Calculated properties

At the r2SCAN+rVV10 level, the reaction O-H* + Mo(NMe2)4 → O-Mo(NMe2)3* + HNMe2 (Mo(NMe2)4 = tetrakis(dimethylamido)molybdenum) on O-terminated TiN(111) with 1 ML O on the sites of the next N layer and H on 1/3 of the O atoms (0.93 nm² of surface per supercell) (remark: not checked against measurements) shows an energy of the separated products relative to the separated reactants of -1.80 eV.
At the r2SCAN+rVV10//rev-vdW-DF2 level, the reaction Ru(cymene)(tmm)* + O* → Ru(cyclo[C(CH(CH3)2)CHCHC(CH2)CHCH])(tmm)* + OH* on Ru(0001) (cymene: p-cymene, tmm: trimethylenemethane) (remark: this method puts whole depositions too far uphill) shows a surface reaction energy ΔE, each adsorbate in its own cell of -2.80 eV.
According to optB88-vdW//rev-vdW-DF2, the reaction SiH3Br* → SiH2Br* + H* on Si-terminated hexagonal MoSi2(10-11) (remark: not checked against measurements) has a surface reaction energy ΔE, each adsorbate in its own cell of -0.70 eV.
According to optB88-vdW//rev-vdW-DF2, the reaction RhO(hfac)* → Rh(hfac)* + O* on Rh(211) (hfac: hexafluoroacetylacetonate) (remark: this method puts whole depositions too far uphill) has a surface reaction energy ΔE, each adsorbate in its own cell of -0.02 eV.
According to rev-vdW-DF2, decomposition of adsorbed CH3NH2 to adsorbed CH3 and adsorbed NH2 on Al-terminated θ-CuAl2(001) (remark: not checked against measurements) has a surface reaction energy ΔE, each adsorbate in its own cell of -0.98 eV.
According to r2SCAN+rVV10//rev-vdW-DF2, MoO2I* → MoO2* + I* on Mo(321) (remark: this method puts whole depositions too far uphill) has a surface reaction energy ΔE, each adsorbate in its own cell of -0.99 eV.
According to r2SCAN+rVV10, the reaction [C5H4N]* + MoO2Cl2 → Cl* + [C5H4N]MoO2Cl* at a full inhibitor layer of pyridine (bound by pyridine → C5H4N* + H*; 3.8 per nm²) on clean TiSi2(001) with the C54 structure (1.57 nm² of surface per supercell) (remark: not checked against measurements; the slab has a lower form) has a reaction energy from the separated reactants to the adsorbed products of -0.27 eV.
At the r2SCAN+rVV10 level, the reaction [C5H7O2]* + HfCpCl3 → Cl* + [C5H7O2]Hf(C5H5)Cl2* (HfCpCl3 = trichloro(cyclopentadienyl)hafnium) at a full inhibitor layer of acetylacetone (enol) (bound by Hacac → C5H7O2* + ½ H2; 2.7 per nm²) on bare W(110) (1.48 nm² cell) (remark: not checked against measurements) shows a reaction energy from the separated reactants to the adsorbed products of 0.03 eV.
According to r2SCAN+rVV10//rev-vdW-DF2, the reaction of adsorbed Al(N(CH3)2)2 with adsorbed CoCl2 to give adsorbed Al(N(CH3)2)2Cl and CoCl on the Al/Co-terminated (110) surface of CoAl (remark: this method puts whole depositions too far uphill; the energy of spin polarization is rev-vdW-DF2's; the program warned about an electronic state; the slab's lower magnetic state isn't used) has a surface reaction energy ΔE, each adsorbate in its own cell of -0.35 eV.
According to RPBE//rev-vdW-DF2, the surface reaction C2H6_ads → C2H5_ads + H_ads on NiAl(110), Al/Ni termination (remark: not checked against measurements) has a surface reaction energy ΔE, each adsorbate in its own cell of 0.99 eV.
At the rev-vdW-DF2//r2SCAN+rVV10 level, the reaction [C2H3O2]* + Ru(EtCp)2 → EtCp* + [C2H3O2]Ru(EtCp) (Ru(EtCp)2 = bis(ethylcyclopentadienyl)ruthenium) at a full inhibitor layer of acetic acid (bound by AcOH + OH* → C2H3O2* + H2O; 3.4 per nm²) on amorphous SiO2 with 4.1 OH per nm² (1.45 nm² cell) (remark: not checked against measurements; one patch of a glass that a learned potential made; the slab has a lower form) shows a reaction energy from the separated reactants to the adsorbed products of 1.88 eV and an energy of the separated products relative to the separated reactants of 2.83 eV.
According to ωB97M-V//r2SCAN+rVV10 with a CCSD(T) cluster correction, the etch step (*Si)SiF3 → *SiF + SiF2(g) (SiF2 leaving; once the site has reacted with 2 HF) on Si(100)-(2×1):H with one H on each dimer atom (periodic surface cell, 1.18 nm² in area) (remark: r2SCAN+rVV10 missed its lab check on desorption) has a ΔE to the separated products of 2.10 eV and a reaction energy of the product desorption step of 0.34 eV.
At the optB88-vdW//rev-vdW-DF2 level, CH2CN(a) → CH2(a) + CN(a), NiSi(111), Ni/Si termination (remark: not checked against measurements) shows a surface reaction energy ΔE, each adsorbate in its own cell of 0.43 eV.
According to RPBE//rev-vdW-DF2, the reaction SiC* → C* + Si* on Si-terminated PtSi(011) (axes b < a < c) (remark: not checked against measurements) has a surface reaction energy ΔE, each adsorbate in its own cell of 0.63 eV.
At the RPBE//rev-vdW-DF2 level, the reaction Al(C2H5)(CH3O)* → Al(C2H5)* + CH3O* on Al-terminated Al3Ta(110) (remark: this method puts whole depositions too far uphill) shows a surface reaction energy ΔE, each adsorbate in its own cell of 0.58 eV.
According to RPBE//rev-vdW-DF2, the reaction AlCl3F* → AlCl3* + F* on Al-terminated Al3Ti(110) (remark: this method puts whole depositions too far uphill) has a surface reaction energy ΔE, each adsorbate in its own cell of -0.15 eV.
At the rev-vdW-DF2 level, IrO(CH2CHCHCH2)* → IrO* + CH2CHCHCH2* on Ir(111) (remark: this method puts whole depositions too far uphill) shows a surface reaction energy ΔE, each adsorbate in its own cell of -0.57 eV.
At the rev-vdW-DF2 level, the dissociation of adsorbed BN into adsorbed B and N on the Ni-terminated δ-Ni2Si(100) surface (lattice parameters b < a < c) (remark: not checked against measurements) shows a surface reaction energy ΔE, each adsorbate in its own cell of 1.18 eV.
At the rev-vdW-DF2 level, the reaction Ta((CH3)3CN)(N(CH3)2)2(NH3)* → Ta((CH3)3CN)(N(CH3)2)2* + NH3* on N-terminated ε-TaN(10-11) (remark: this method puts whole depositions too far uphill) shows a surface reaction energy ΔE, each adsorbate in its own cell of -1.35 eV.
At the optB88-vdW//r2SCAN+rVV10 level, the reaction [C4H9S]* + HfCp(NMe2)3 → NMe2* + [C4H9S]Hf(C5H5)(NMe2)2* (HfCp(NMe2)3 = (cyclopentadienyl)tris(dimethylamido)hafnium) at a full inhibitor layer of diethyl sulfide (bound by Et2S → C4H9S* + ½ H2; 2.7 per nm²) on bare copper(111) (1.48 nm² of surface per supercell) (remark: not checked against measurements) shows a reaction energy from the separated reactants to the adsorbed products of 0.76 eV.
According to r2SCAN+rVV10, the reaction MoCl4* + H2 → MoHCl3* + HCl on amorphous Si3N4 with 4.3 NH2 and 4.3 NH per nm², carrying the product of N-H* + MoCl5 → N-MoCl4* + HCl (1.16 nm² cell) (remark: not checked against measurements; its edge-sharing tetrahedra may be unusually reactive; one patch of a glass that a learned potential made; the adsorbed by-product has given its proton to another atom; the precursor's own reaction is doubtful; the slab has a lower form) has a reaction energy from the separated reactants to the adsorbed products of 0.50 eV and a byproduct desorption energy, E_des of 0.44 eV.
According to RPBE//rev-vdW-DF2, the reaction of a surface-bound acac ligand with one O adatom yielding surface-bound CH3C(O)CHC(CH2)O and OH on the (111) face of Ni (acac: acetylacetonate) (remark: not checked against measurements) has a surface reaction energy ΔE, each adsorbate in its own cell of 0.23 eV.
According to HSE06-D3(BJ)//r2SCAN+rVV10, the reaction O-H* + HfCp2Me2 → O-Hf(C5H5)Me2* + CpH (HfCp2Me2 = bis(cyclopentadienyl)dimethylhafnium) on native oxide of tungsten, modeled as amorphous WO3 with 4.1 OH per nm² (1.46 nm² of surface per supercell) (remark: not checked against measurements; one patch of a glass that a learned potential made) has an energy of the separated products relative to the separated reactants of -0.84 eV.
According to r2SCAN on r2SCAN+rVV10 geometries, the reaction Si-N + H2O → Si-OH + H-N of one molecule with one Si-N bond in amorphous hydrogenated silicon-rich nitride (SiN:H) with 13 atomic percent hydrogen (simulation cell Si52N56H16) (mean of representative bonds, n = 3) (remark: the same calculation in r2SCAN+rVV10 missed its lab check on reaction energies; the glass is a bond-switching model; many such bonds gave no path; at some sites the attacked bond doesn't fully break) has an energy change on reaction, starting from the free gas and the gas-free glass (negative when favoured) of 0.76 eV.